Relaxed structures from a DFT study of these cases:
- B on Si's site with added H near the interface of HfO2 on Si(001)
- B on Si's site near the interface of HfO2 on Si(001)

They can include metastable forms and reference structures, such as a clean host or a free molecule. Learned potentials proposed many of the starting structures, and made any amorphous part.

A periodic cell (BH5Hf39O90Si103, charge -1, net moment 1 μB), relaxed in r2SCAN:
238
Lattice="10.8885 0 0 0 10.8885 0 -0.3885 -0.5417 31.6355" pbc="T T T"
O 1.361 9.345 0.158
O 1.214 4.146 0.276
Si 7.664 8.383 0.38
Si 0.182 10.465 0.397
Si 5.409 10.733 0.447
Si 2.42 3.06 0.54
Si -0.005 5.181 0.648
Si 7.477 3.168 0.742
Si 5.854 4.96 0.722
Si 2.425 8.215 0.682
Si 1.255 1.301 1.678
Si 9.356 9.463 1.7
Si 6.581 1.334 1.873
Si 9.331 4.016 1.933
Si 4.001 4.085 1.924
Si 6.722 6.786 1.889
Si 3.965 9.498 1.87
Si 1.169 6.738 1.96
Si 8.053 -0.033 3.127
Si 2.58 0.002 3.171
Si 10.753 2.591 3.151
Si 5.31 8.115 3.226
Si 10.66 8.138 3.204
Si 5.247 2.65 3.295
Si 2.613 5.428 3.268
Si 8.076 5.463 3.297
Si 1.223 4.001 4.536
Si 1.19 9.51 4.522
Si 6.696 9.499 4.534
Si 3.903 1.298 4.63
Si 9.391 1.291 4.554
Si 6.657 4.055 4.582
Si 3.941 6.791 4.622
Si 9.412 6.789 4.658
Si 5.32 -0.059 5.926
Si 10.738 -0.05 5.931
Si 8.034 2.675 5.915
Si 10.786 5.383 5.935
Si 2.549 8.153 5.924
Si 2.557 2.675 5.959
Si 5.297 5.405 5.959
Si 8.018 8.152 5.953
Si 1.199 1.312 7.305
Si 6.671 1.314 7.297
Si 3.935 4.033 7.317
Si 9.398 4.035 7.279
Si 1.233 6.758 7.314
Si 6.664 6.778 7.301
Si 3.94 9.483 7.283
Si 9.387 9.491 7.316
Si 2.585 -0.044 8.64
Si 8.044 5.411 8.629
Si 8.027 -0.042 8.679
Si 5.311 2.672 8.672
Si 10.742 2.682 8.66
Si 2.583 5.39 8.688
Si 5.282 8.115 8.654
Si 10.743 8.121 8.667
Si 3.921 1.31 10.024
Si 9.396 1.33 10.028
Si 1.204 4.026 10.05
Si 6.7 4.059 10.001
Si 3.963 6.738 10.038
Si 9.385 6.751 10.028
Si 1.243 9.479 10.01
Si 6.638 9.473 10.02
Si -0.099 -0.021 11.363
Si 5.279 -0.049 11.381
Si 2.564 2.655 11.414
Si 8.067 2.731 11.377
Si -0.14 5.409 11.412
Si 5.332 5.372 11.395
Si 2.587 8.096 11.369
Si 7.971 8.073 11.374
Si 9.381 9.474 12.603
Si 6.63 1.402 12.655
Si 3.961 4.009 12.746
Si 3.934 9.438 12.739
Si 1.222 1.309 12.83
Si 9.418 4.065 12.819
Si 1.264 6.735 12.765
Si 6.654 6.703 12.822
Si 8.037 0.025 13.856
Si 10.687 8.111 13.981
Si 2.589 -0.127 14.142
Si 2.675 5.373 14.149
Si 5.255 8.078 14.142
Si 5.266 2.644 14.156
Si -0.056 2.772 14.222
Si 8 5.334 14.237
Si 6.722 9.561 15.176
Si 9.283 1.362 15.298
Si 9.46 6.742 15.437
Si 1.128 9.39 15.406
Si 3.967 1.201 15.505
Si 6.559 3.986 15.636
Si 3.941 6.738 15.641
Si 1.473 4.024 15.669
H 1.197 1.24 16.366
Si 0.043 0.276 16.472
Si 8.145 8.341 16.538
Si 0.368 5.847 16.717
Si 1.995 7.622 16.659
Si 5.564 -0.035 16.755
Si 7.693 2.277 16.797
Si 5.093 5.204 17.119
O 6.647 1.086 17.328
B 2.742 3.4 17.304
O 6.94 7.612 17.336
O 9.125 9.389 17.309
O 3.906 4.103 17.647
H 8.377 2.828 17.992
O 5.014 9.877 17.974
O 10.56 0.499 18.071
H 2.18 8.067 18.058
O -0.009 5.44 18.24
O 2.351 2.578 18.32
O 5.709 5.732 18.548
Hf 5.953 7.988 19.029
Hf 9.216 10.191 19.181
Hf 1.006 1.451 19.422
O 7.648 8.992 19.462
O 1.679 10.347 19.487
O 3.881 7.892 19.581
Hf 3.662 10.011 19.687
O 10.576 2.874 19.787
O 8.554 6.175 19.843
O 8.076 0.874 19.864
O 4.306 1.076 19.907
O 5.949 3.025 20.016
Hf 10.091 4.888 19.964
Hf 3.918 3.193 20.179
O 10.087 8.763 20.283
Hf 6.805 4.967 20.431
O 2.462 4.596 20.498
O 8.483 3.784 20.621
Hf 6.242 0.893 20.749
O 5.439 9.743 20.652
O 10.516 0.415 20.76
O 6.487 7.123 20.757
O 2.082 2.003 21.061
O 4.795 5.074 21.059
Hf 3.305 6.634 21.134
Hf 8.349 7.881 21.156
Hf 9.201 2.007 21.329
Hf 0.814 9.622 21.446
O 0.32 5.298 21.547
O 1.489 7.674 21.571
O 2.9 10.111 21.616
O 7.554 9.94 21.922
O 7.299 1.954 22.15
O 4.034 2.897 22.237
Hf 1.637 3.826 22.273
O 4.381 7.69 22.335
O 9.112 6.37 22.413
O -0.249 2.833 22.548
O 6.885 4.953 22.488
O 5.228 0.504 22.647
Hf 3.188 0.901 22.721
O 10.139 8.759 22.828
Hf 5.661 9.134 22.754
O 3.016 5.447 22.938
Hf 0.134 6.793 22.986
Hf 5.001 4.537 23.21
O 1.029 -0.254 23.275
O 7.383 7.984 23.251
O 9.19 0.782 23.394
O 2.014 2.267 23.674
Hf 8.588 9.771 23.71
Hf 7.807 6.031 24.001
Hf 0.18 1.491 24.072
Hf 6.766 1.509 24.056
O 0.838 5.061 24.055
O 1.615 7.741 24.345
O 6.009 3.274 24.391
O 3.288 -0.243 24.472
O 5.696 6.01 24.509
O 6.627 10.382 24.468
O 9.912 6.68 24.835
O 4.937 8.596 24.76
Hf 2.597 6 24.938
O 3.645 4.243 25.092
O 8.525 4.442 25.201
Hf 1.641 9.601 25.234
O 0.22 2.873 25.53
O 5.088 1.375 25.572
O 8.838 9.63 25.701
O 0.712 0.42 25.794
O 7.972 1.529 25.752
Hf 10.489 4.818 25.753
O 7.624 7.051 25.848
Hf 4.787 10.301 25.869
Hf 5.647 7.266 26.097
Hf 4.345 3.005 26.421
O 1.386 5.654 26.538
O 3.634 6.83 26.497
Hf 9.385 7.785 26.561
O 0.326 8.727 26.724
Hf 7.763 3.305 26.815
O 3.047 9.495 26.764
O 5.906 4.208 26.892
O 6.213 9.216 27.051
Hf 7.986 -0.111 27.292
Hf 0.449 1.84 27.349
O 2.471 2.709 27.35
O 9.74 3.389 27.347
O 9.873 6.005 27.506
O 4.477 0.348 27.928
O 9.799 0.503 27.862
O 7.077 1.726 28.005
Hf 2.286 6.655 28.106
O 6.08 6.754 28.124
O 8.873 8.906 28.214
O 1.416 0.227 28.544
O 7.802 4.347 28.731
O 3.639 5.3 28.702
Hf -0.088 9.728 28.672
O 4.705 2.968 28.761
Hf 3.105 9.93 28.752
Hf 5.83 4.903 28.875
Hf 10.043 4.628 29.011
O 1.635 8.459 28.979
O 0.491 2.978 29.094
O 6.935 -0.415 29.179
Hf 2.466 3.625 29.165
O 1.16 5.367 29.182
Hf 6.382 8.505 29.175
Hf 5.617 1.183 29.271
O 4.407 8.524 29.294
O 7.506 7.367 30.486
O 10.218 10.22 30.519
O 4.496 0.043 30.7
O 2.769 2.417 30.731
O 5.375 4.851 30.802
H 7.298 2.277 30.902
O 9.765 5.099 30.922
H 2.679 6.991 31.158
O 6.133 9.04 31.597

A periodic cell (BH5Hf39O90Si103, charge -2), relaxed in r2SCAN:
238
Lattice="10.8885 0 0 0 10.8885 0 -0.3885 -0.5417 31.6355" pbc="T T T"
O 6.556 9.617 0.028
O 1.373 9.346 0.148
O 1.205 4.139 0.296
Si 7.67 8.399 0.394
Si 0.19 10.464 0.381
Si 2.422 3.064 0.542
Si 5.462 10.779 0.503
Si -0.004 5.19 0.648
Si 5.863 4.962 0.717
Si 2.443 8.229 0.689
Si 7.487 3.174 0.765
Si 1.251 1.304 1.677
Si 9.37 9.469 1.708
Si 6.608 1.36 1.94
Si 9.33 4.035 1.948
Si 4.006 4.091 1.925
Si 6.717 6.794 1.893
Si 3.973 9.525 1.878
Si 1.176 6.75 1.961
Si 2.571 0.01 3.183
Si 8.071 -0.031 3.156
Si 10.749 2.597 3.157
Si 5.303 8.124 3.232
Si 10.664 8.143 3.215
Si 5.239 2.669 3.324
Si 2.612 5.432 3.272
Si 8.064 5.474 3.311
Si 1.213 4.008 4.542
Si 1.182 9.518 4.54
Si 6.689 9.505 4.546
Si 3.886 1.311 4.646
Si 9.394 1.3 4.578
Si 6.646 4.073 4.608
Si 3.932 6.8 4.631
Si 9.401 6.802 4.669
Si 5.303 -0.054 5.935
Si 8.019 2.68 5.931
Si 10.77 5.387 5.943
Si 2.536 8.156 5.939
Si 10.727 -0.046 5.957
Si 2.533 2.683 5.978
Si 5.281 5.418 5.983
Si 8.002 8.158 5.969
Si 1.175 1.321 7.332
Si 6.647 1.321 7.31
Si 3.907 4.045 7.334
Si 9.38 4.043 7.294
Si 1.212 6.76 7.326
Si 6.645 6.793 7.324
Si 3.922 9.49 7.298
Si 9.363 9.497 7.339
Si 8.02 5.415 8.644
Si 2.559 -0.044 8.657
Si 7.992 -0.038 8.699
Si 5.274 2.672 8.682
Si 10.709 2.689 8.686
Si 2.557 5.4 8.712
Si 5.257 8.126 8.68
Si 10.715 8.114 8.684
Si 3.886 1.309 10.044
Si 6.65 4.073 9.999
Si 1.214 9.474 10.022
Si 9.348 1.34 10.052
Si 1.179 4.03 10.074
Si 9.361 6.744 10.054
Si 3.93 6.756 10.067
Si 6.602 9.487 10.054
Si -0.132 -0.022 11.359
Si 5.221 -0.049 11.422
Si 2.537 2.656 11.438
Si 7.981 2.736 11.382
Si 5.292 5.375 11.413
Si 10.719 5.397 11.446
Si 2.549 8.104 11.409
Si 7.938 8.071 11.388
Si 9.349 9.481 12.603
Si 6.529 1.443 12.692
Si 1.18 1.296 12.831
Si 3.925 4.018 12.779
Si 9.341 4.044 12.811
Si 1.249 6.717 12.805
Si 6.609 6.713 12.837
Si 3.87 9.45 12.809
Si 7.972 0.047 13.803
Si 10.68 8.129 13.983
Si 2.562 -0.06 14.214
Si -0.131 2.745 14.181
Si 5.189 2.676 14.246
Si 2.631 5.326 14.215
Si 7.97 5.35 14.235
Si 5.197 8.053 14.181
Si 6.646 9.618 15.134
Si 9.233 1.321 15.284
Si 9.463 6.737 15.428
Si 1.12 9.397 15.446
Si 1.384 3.883 15.646
Si 3.776 1.359 15.693
Si 6.554 4.034 15.667
Si 3.937 6.675 15.724
Si 8.114 8.38 16.4
Si 10.331 -0.272 16.549
H 1.349 1.476 16.551
Si 5.481 0.027 16.728
Si 0.359 5.762 16.684
Si 1.959 7.567 16.665
B 2.246 2.29 16.807
Si 7.669 2.283 16.776
O 9.17 9.503 17.179
O 6.609 1.11 17.315
Si 5.196 5.22 17.284
O 6.938 7.775 17.29
O 10.522 0.435 18.029
H 8.389 2.801 17.966
O 4.231 4.149 17.998
O 4.991 9.904 17.95
H 2.077 7.981 18.083
O -0.047 5.423 18.215
O 2.396 2.385 18.267
O 5.956 5.911 18.589
Hf 6.004 8.058 19.042
Hf 9.209 10.263 19.302
Hf 1.005 1.427 19.358
O 7.747 8.976 19.405
O 1.673 10.321 19.475
O 3.918 7.928 19.559
O 10.561 2.851 19.75
Hf 3.676 10.04 19.663
Hf 3.889 3.266 19.796
O 8.045 0.924 19.87
O 4.284 1.121 19.873
O 8.587 6.198 19.856
O 5.962 3.066 20.029
Hf 10.109 4.875 19.95
O 10.151 8.759 20.239
O 2.467 4.577 20.428
Hf 6.828 5.029 20.43
O 8.489 3.802 20.605
O 5.497 9.809 20.594
Hf 6.196 1.069 20.715
O 10.463 0.385 20.767
O 6.535 7.247 20.841
O 2.015 1.951 21.023
O 4.813 5.157 20.989
Hf 3.328 6.64 21.084
Hf 8.452 7.87 21.177
Hf 9.219 2.04 21.33
Hf 0.844 9.598 21.419
O 0.365 5.273 21.519
O 1.499 7.664 21.55
O 2.916 10.128 21.593
O 7.692 9.846 21.865
O 7.33 2.006 22.154
O 3.972 2.948 22.153
Hf 1.716 3.782 22.202
O 4.366 7.728 22.294
O 9.133 6.302 22.415
O -0.217 2.825 22.53
O 6.877 4.945 22.478
O 5.272 0.554 22.593
Hf 3.245 0.955 22.625
Hf 5.747 9.082 22.641
O 10.131 8.688 22.775
O 3.026 5.461 22.891
Hf 0.161 6.746 22.964
Hf 4.977 4.506 23.127
O 0.97 -0.328 23.286
O 7.434 7.959 23.299
O 9.183 0.798 23.41
O 2.039 2.225 23.645
Hf 8.63 9.759 23.693
Hf 0.205 1.477 24.044
Hf 6.807 1.506 24.039
O 0.862 5.036 24.041
Hf 7.803 6 23.993
O 1.623 7.716 24.32
O 3.3 -0.237 24.411
O 5.949 3.24 24.353
O 6.657 10.37 24.368
O 5.683 5.98 24.485
O 4.983 8.574 24.698
O 9.924 6.652 24.825
Hf 2.614 5.978 24.9
O 3.628 4.214 25.042
O 8.532 4.402 25.188
Hf 1.651 9.599 25.156
O 0.228 2.851 25.508
O 5.149 1.336 25.573
Hf 10.502 4.796 25.726
O 8.823 9.6 25.694
O 0.744 0.411 25.777
O 7.974 1.509 25.765
Hf 4.805 10.268 25.783
O 7.629 6.984 25.871
Hf 5.652 7.245 26.055
Hf 4.373 2.987 26.349
O 1.401 5.616 26.511
O 3.642 6.808 26.474
Hf 9.393 7.76 26.538
O 0.326 8.724 26.686
O 3.073 9.457 26.691
Hf 7.784 3.289 26.829
O 5.918 4.183 26.872
O 6.217 9.204 27.015
Hf 7.992 -0.121 27.283
Hf 0.471 1.82 27.321
O 2.498 2.681 27.313
O 9.763 3.37 27.339
O 9.906 5.986 27.498
O 9.819 0.477 27.84
O 4.48 0.331 27.909
O 7.117 1.724 28.029
Hf 2.278 6.612 28.066
O 6.051 6.745 28.114
O 8.886 8.876 28.204
O 1.43 0.199 28.522
Hf -0.086 9.7 28.643
Hf 3.099 9.893 28.641
O 7.812 4.35 28.718
O 3.649 5.285 28.686
O 4.712 2.955 28.753
Hf 5.829 4.888 28.856
O 1.643 8.415 28.928
Hf 10.073 4.607 28.998
O 0.52 2.949 29.075
Hf 2.498 3.591 29.133
Hf 6.393 8.495 29.145
O 6.95 -0.435 29.151
O 1.18 5.331 29.174
Hf 5.617 1.163 29.252
O 4.438 8.594 29.342
O 7.491 7.384 30.498
O 10.23 10.203 30.5
O 2.765 2.423 30.733
O 4.614 0.151 30.785
O 5.392 4.84 30.793
H 7.32 2.259 30.937
O 9.778 5.089 30.91
H 2.702 6.998 31.173

A periodic cell (BH5Hf39O90Si103, charge +2), relaxed in r2SCAN:
238
Lattice="10.8885 0 0 0 10.8885 0 -0.3885 -0.5417 31.6355" pbc="T T T"
O 1.324 9.37 0.146
O 1.196 4.165 0.242
Si 7.637 8.38 0.39
Si 0.149 10.493 0.402
Si 5.346 10.693 0.423
Si 2.401 3.084 0.535
Si 10.867 5.198 0.631
Si 7.428 3.185 0.721
Si 5.815 4.98 0.722
Si 2.376 8.229 0.68
Si 1.224 1.331 1.668
Si 9.314 9.493 1.692
Si 6.516 1.343 1.823
Si 9.294 4.038 1.899
Si 3.959 4.123 1.922
Si 6.681 6.804 1.892
Si 3.911 9.506 1.875
Si 1.121 6.761 1.958
Si 7.998 0 3.1
Si 10.714 2.624 3.129
Si 2.54 0.036 3.164
Si 5.272 8.141 3.221
Si 10.616 8.169 3.195
Si 5.205 2.673 3.27
Si 2.573 5.465 3.263
Si 8.046 5.483 3.278
Si 9.339 1.331 4.526
Si 1.173 4.04 4.515
Si 1.144 9.547 4.508
Si 6.65 9.54 4.517
Si 3.857 1.339 4.618
Si 6.617 4.085 4.558
Si 3.897 6.831 4.613
Si 9.366 6.824 4.644
Si 5.277 -0.014 5.908
Si 10.686 -0.006 5.907
Si 2.505 2.724 5.938
Si 7.994 2.718 5.894
Si 5.261 5.447 5.936
Si 10.746 5.426 5.916
Si 2.508 8.2 5.909
Si 7.971 8.194 5.931
Si 1.141 1.365 7.281
Si 6.624 1.365 7.273
Si 3.883 4.092 7.285
Si 9.355 4.084 7.257
Si 1.188 6.808 7.289
Si 6.617 6.832 7.285
Si 3.894 9.536 7.267
Si 9.333 9.539 7.293
Si 2.536 0.018 8.61
Si 5.253 2.731 8.629
Si 10.691 2.736 8.646
Si 8.004 5.465 8.601
Si 5.241 8.181 8.642
Si 10.695 8.172 8.636
Si 7.976 0.012 8.656
Si 2.549 5.46 8.664
Si 6.632 4.123 9.948
Si 3.869 1.379 9.989
Si 9.329 1.388 10.011
Si 1.176 4.088 10.012
Si 3.915 6.82 10.028
Si 9.342 6.809 10.002
Si 1.185 9.546 9.968
Si 6.584 9.553 10.016
Si 10.739 0.037 11.329
Si 7.955 2.781 11.332
Si 7.935 8.146 11.342
Si 2.539 8.206 11.345
Si 5.217 0.053 11.373
Si 2.531 2.727 11.387
Si 5.297 5.443 11.358
Si 10.724 5.464 11.367
Si 9.329 9.55 12.586
Si 6.533 1.504 12.7
Si 3.949 4.072 12.715
Si 9.339 4.109 12.701
Si 1.235 6.816 12.713
Si 3.85 9.578 12.739
Si 1.176 1.372 12.779
Si 6.605 6.794 12.779
Si 7.968 0.1 13.834
Si 10.688 8.202 13.941
Si 10.685 2.775 14.092
Si 7.999 5.404 14.13
Si 2.692 5.476 14.068
Si 5.185 8.185 14.072
Si 2.539 0.039 14.189
Si 5.207 2.792 14.248
Si 6.602 9.684 15.165
Si 9.205 1.399 15.319
Si 1.184 4.23 15.344
Si 9.398 6.839 15.368
Si 1.112 9.479 15.401
Si 6.657 4.148 15.645
Si 3.948 6.839 15.607
Si 3.872 1.36 15.672
Si 8.027 8.384 16.378
Si 10.308 -0.246 16.514
O 1.87 3.418 16.646
Si 0.311 6.01 16.597
Si 1.996 7.712 16.662
Si 5.509 0.051 16.801
Si 7.669 2.365 16.847
B 2.709 2.414 17.035
Si 5.816 6.003 16.952
O 9.132 9.506 17.144
O 6.835 7.431 17.167
O 6.609 1.177 17.338
O 10.619 0.408 18
H 8.396 2.866 18.037
O 5.029 9.913 18.02
H 0.824 4.516 18.134
H 2.146 8.089 18.085
O 0.171 5.245 18.169
O 2.693 2.112 18.367
O 5.667 5.881 18.582
Hf 5.935 7.992 19.168
Hf 9.263 10.22 19.244
O 7.722 8.938 19.277
Hf 1.045 1.394 19.478
O 1.694 10.276 19.528
O 3.878 7.873 19.619
O -0.221 2.9 19.706
O 5.991 3.232 19.745
O 8.601 6.114 19.702
Hf 3.671 9.991 19.728
O 8.13 0.87 19.871
O 4.523 0.964 20.108
Hf 10.06 4.835 20.119
O 10.143 8.728 20.219
Hf 4.091 3.08 20.296
O 2.57 4.441 20.451
Hf 6.834 4.937 20.463
O 10.523 0.374 20.738
O 5.482 9.524 20.671
O 8.538 3.744 20.771
O 6.586 7.104 20.802
Hf 6.383 0.522 20.879
O 2.137 1.874 21.087
O 4.858 5.034 21.138
Hf 3.327 6.532 21.158
Hf 8.472 7.84 21.16
Hf 9.212 1.929 21.428
O 0.461 5.239 21.54
Hf 0.873 9.54 21.467
O 1.532 7.608 21.565
O 2.954 10.004 21.641
O 7.659 9.852 21.813
O 7.282 1.825 22.174
O 4.16 2.78 22.295
Hf 1.715 3.73 22.282
O 9.189 6.255 22.28
O 4.407 7.564 22.374
O -0.18 2.774 22.525
O 6.942 4.871 22.524
O 5.275 0.273 22.713
O 10.162 8.663 22.748
Hf 3.246 0.772 22.777
O 3.041 5.349 22.937
Hf 5.709 8.952 22.851
Hf 0.204 6.72 23.004
O 7.508 7.925 23.227
O 1.069 -0.313 23.256
O 9.271 0.728 23.338
Hf 5.06 4.488 23.283
O 2.082 2.194 23.68
Hf 8.66 9.723 23.74
Hf 7.885 5.963 24.01
Hf 0.249 1.432 24.096
Hf 6.768 1.425 24.129
O 0.877 4.987 24.056
O 1.644 7.68 24.331
O 6.784 10.275 24.436
O 3.3 -0.329 24.515
O 6.049 3.212 24.46
O 5.788 5.976 24.514
O 9.936 6.621 24.787
O 5.003 8.555 24.782
Hf 2.634 5.943 24.969
O 3.712 4.208 25.108
O 8.577 4.387 25.196
Hf 1.659 9.514 25.308
O 0.288 2.818 25.535
O 5.125 1.273 25.577
O 8.031 1.468 25.735
O 8.979 9.588 25.687
O 0.739 0.352 25.792
Hf 10.544 4.755 25.765
O 7.69 7.025 25.825
Hf 4.759 10.226 25.959
Hf 5.722 7.206 26.142
Hf 4.415 2.951 26.44
O 1.432 5.632 26.546
O 3.686 6.811 26.475
Hf 9.446 7.727 26.585
Hf 7.813 3.259 26.836
O 0.397 8.627 26.754
O 3.053 9.455 26.822
O 5.959 4.179 26.898
O 6.254 9.163 27.047
Hf 8.037 -0.171 27.3
O 2.537 2.665 27.347
O 9.793 3.343 27.339
Hf 0.503 1.791 27.374
O 9.909 5.945 27.487
O 9.835 0.466 27.862
O 4.505 0.292 27.954
O 7.089 1.656 27.966
Hf 2.37 6.666 28.134
O 6.167 6.707 28.129
O 8.919 8.867 28.198
O 1.444 0.196 28.555
O 7.85 4.276 28.729
O 3.704 5.267 28.664
Hf -0.056 9.697 28.726
O 4.766 2.922 28.759
Hf 5.885 4.86 28.896
Hf 3.136 9.917 28.88
Hf 10.112 4.594 29.018
O 1.654 8.453 29.035
O 0.55 2.955 29.084
O 6.963 -0.466 29.182
Hf 2.524 3.611 29.16
O 1.222 5.357 29.167
O 4.377 8.387 29.205
Hf 6.37 8.459 29.207
Hf 5.667 1.139 29.288
O 7.502 7.35 30.499
O 10.194 10.249 30.515
O 4.408 -0.08 30.617
O 2.791 2.425 30.741
O 5.362 4.864 30.794
H 7.223 2.305 30.864
O 9.778 5.126 30.888
H 2.644 7.004 31.164
O 6.074 9.005 31.553

A periodic cell (BH5Hf39O90Si103, charge +2), relaxed in r2SCAN:
238
Lattice="10.8885 0 0 0 10.8885 0 -0.3885 -0.5417 31.6355" pbc="T T T"
O 1.305 9.356 0.147
O 1.194 4.157 0.247
Si 7.63 8.37 0.39
Si 0.145 10.493 0.418
Si 5.34 10.692 0.426
Si 2.399 3.075 0.54
Si 10.869 5.191 0.649
Si 7.426 3.179 0.72
Si 5.812 4.974 0.727
Si 2.367 8.223 0.676
Si 1.227 1.322 1.678
Si 9.309 9.482 1.692
Si 6.518 1.334 1.822
Si 9.293 4.023 1.903
Si 3.959 4.112 1.926
Si 6.681 6.793 1.896
Si 3.906 9.495 1.872
Si 1.127 6.751 1.966
Si 7.995 -0.015 3.101
Si 10.711 2.609 3.134
Si 2.541 0.021 3.168
Si 5.268 8.128 3.22
Si 10.614 8.157 3.195
Si 5.205 2.659 3.27
Si 2.574 5.45 3.269
Si 8.045 5.469 3.28
Si 9.339 1.311 4.527
Si 1.173 4.023 4.516
Si 1.144 9.53 4.508
Si 6.648 9.522 4.516
Si 3.861 1.32 4.617
Si 6.618 4.068 4.558
Si 3.9 6.814 4.616
Si 9.368 6.807 4.642
Si 5.277 -0.034 5.907
Si 10.686 -0.027 5.907
Si 2.506 2.701 5.934
Si 7.993 2.697 5.893
Si 5.262 5.426 5.936
Si 10.745 5.408 5.915
Si 2.507 8.18 5.908
Si 7.971 8.173 5.927
Si 1.146 1.341 7.277
Si 6.625 1.342 7.269
Si 3.884 4.066 7.28
Si 9.355 4.063 7.253
Si 1.19 6.785 7.287
Si 6.621 6.808 7.282
Si 3.896 9.513 7.263
Si 9.335 9.514 7.29
Si 2.537 -0.01 8.607
Si 7.977 -0.015 8.648
Si 5.251 2.702 8.624
Si 10.696 2.716 8.635
Si 8.003 5.439 8.601
Si 10.695 8.145 8.633
Si 5.243 8.154 8.635
Si 2.55 5.431 8.656
Si 6.627 4.093 9.942
Si 3.871 1.348 9.987
Si 9.338 1.363 9.991
Si 1.178 4.061 10.008
Si 3.919 6.786 10.015
Si 9.347 6.778 10
Si 1.19 9.513 9.964
Si 6.589 9.522 10.008
Si 10.742 0.013 11.31
Si 7.963 2.748 11.309
Si 7.937 8.114 11.336
Si 2.541 8.158 11.335
Si 5.219 0.013 11.366
Si 2.531 2.696 11.381
Si 5.292 5.412 11.355
Si 10.73 5.434 11.369
Si 9.34 9.523 12.565
Si 6.552 1.464 12.673
Si 3.933 4.05 12.714
Si 9.332 4.074 12.687
Si 1.242 6.781 12.723
Si 3.857 9.52 12.724
Si 1.171 1.344 12.768
Si 6.608 6.755 12.771
Si 7.976 0.057 13.819
Si 10.69 8.185 13.925
Si 2.527 -0.025 14.149
Si 10.671 2.745 14.08
Si 2.669 5.421 14.104
Si 8.018 5.385 14.121
Si 5.186 8.128 14.073
Si 5.243 2.771 14.198
Si 6.643 9.604 15.146
Si 9.215 1.342 15.309
Si 1.137 4.177 15.384
Si 9.458 6.791 15.35
Si 1.123 9.431 15.408
Si 3.953 1.265 15.552
Si 6.678 4.106 15.626
Si 3.957 6.79 15.627
Si 8.067 8.309 16.369
Si 10.313 10.592 16.524
O 1.851 3.2 16.551
Si 0.298 5.933 16.702
Si 1.994 7.648 16.663
Si 5.538 -0.033 16.758
B 2.765 2.283 16.844
Si 7.671 2.305 16.822
Si 5.844 5.942 16.968
O 6.861 7.373 17.175
O 9.141 9.457 17.158
O 6.595 1.127 17.332
O 10.598 0.381 18.011
H 8.366 2.811 18.03
O 4.998 9.846 17.964
H 2.165 8.095 18.066
O 2.762 1.969 18.235
O -0.038 5.452 18.211
H 3.571 1.47 18.648
O 5.73 5.793 18.605
Hf 5.957 7.979 19.155
O 7.731 8.893 19.267
Hf 9.226 10.197 19.263
Hf 0.974 1.368 19.502
O 1.68 10.274 19.535
O 3.904 7.847 19.625
O 10.637 2.864 19.724
Hf 3.658 9.915 19.712
O 4.381 1.026 19.822
O 8.107 0.863 19.873
O 8.558 6.131 19.859
Hf 10.127 4.865 19.957
O 6.013 3.005 20.062
O 10.119 8.753 20.291
Hf 4.03 3.172 20.456
O 2.543 4.54 20.52
Hf 6.87 4.929 20.524
O 5.509 9.666 20.591
O 8.547 3.753 20.681
O 10.528 0.399 20.754
Hf 6.28 0.807 20.77
O 6.532 7.143 20.836
O 2.159 1.976 21.027
O 4.862 5.037 21.159
Hf 3.327 6.582 21.208
Hf 8.427 7.85 21.208
Hf 9.205 1.982 21.407
O 0.369 5.29 21.529
Hf 0.869 9.562 21.492
O 1.538 7.639 21.598
O 2.966 10.05 21.625
O 7.666 9.857 21.822
O 7.305 1.88 22.184
Hf 1.629 3.82 22.322
O 4.139 2.809 22.381
O 9.162 6.352 22.42
O 4.412 7.657 22.373
O -0.222 2.82 22.542
O 5.233 0.382 22.608
O 6.956 4.915 22.552
Hf 3.186 0.794 22.825
O 10.207 8.736 22.836
Hf 5.724 9.074 22.791
O 3.045 5.403 22.975
Hf 0.18 6.765 23.033
O 1.105 -0.216 23.227
Hf 5.066 4.537 23.338
O 7.468 7.976 23.273
O 9.257 0.761 23.361
O 2.031 2.26 23.665
Hf 8.64 9.759 23.74
Hf 0.213 1.476 24.113
Hf 6.792 1.487 24.128
O 0.866 5.03 24.066
Hf 7.884 6.018 24.062
O 1.65 7.721 24.363
O 6.726 10.351 24.393
O 3.297 -0.279 24.53
O 6.081 3.272 24.479
O 5.768 6.025 24.538
O 5.005 8.615 24.776
O 9.953 6.665 24.853
Hf 2.635 5.988 25
O 3.715 4.244 25.142
O 8.58 4.429 25.231
Hf 1.656 9.543 25.345
O 5.12 1.331 25.569
O 0.282 2.861 25.553
O 8.907 9.617 25.71
O 0.725 0.387 25.79
O 8.028 1.505 25.751
Hf 10.54 4.8 25.804
O 7.678 7.055 25.87
Hf 4.775 10.277 25.952
Hf 5.706 7.278 26.144
Hf 4.408 2.98 26.477
O 3.684 6.857 26.5
O 1.435 5.669 26.575
Hf 9.432 7.77 26.615
O 0.376 8.691 26.766
O 3.059 9.498 26.826
Hf 7.811 3.293 26.857
O 5.959 4.203 26.923
O 6.249 9.216 27.06
Hf 8.034 -0.138 27.333
Hf 0.499 1.828 27.388
O 2.529 2.699 27.367
O 9.793 3.382 27.362
O 9.91 5.99 27.525
O 9.835 0.505 27.88
O 4.504 0.337 27.961
O 7.085 1.689 27.99
O 6.153 6.748 28.135
Hf 2.382 6.697 28.172
O 8.917 8.912 28.232
O 1.445 0.233 28.561
O 7.851 4.313 28.747
O 3.707 5.292 28.681
Hf -0.058 9.738 28.747
O 4.76 2.953 28.776
Hf 5.889 4.903 28.908
Hf 3.137 9.955 28.883
Hf 10.111 4.629 29.044
O 1.649 8.492 29.041
O 0.548 2.986 29.1
O 6.95 -0.438 29.208
Hf 2.522 3.637 29.184
O 1.227 5.387 29.196
O 4.355 8.403 29.202
Hf 6.354 8.486 29.225
Hf 5.663 1.173 29.31
O 7.486 7.347 30.494
O 10.196 10.284 30.537
O 4.403 -0.073 30.622
O 2.79 2.422 30.745
O 5.354 4.874 30.804
H 7.223 2.303 30.862
O 9.775 5.141 30.916
H 2.632 7.005 31.153
O 6.064 8.999 31.549
